Formula & Space group & Case & Method & Strain-induced change in total energy [meV per atom] & Average of the two in-plane principal stresses (tension taken as positive) [GPa] \\
\hline
Pb6CdSTe6 & R3m & +1.5% biaxial strain in the (0001) plane, other dimensions held & MACE-MPA-0 (machine-learned potential) & 4.097 & 1.266 \\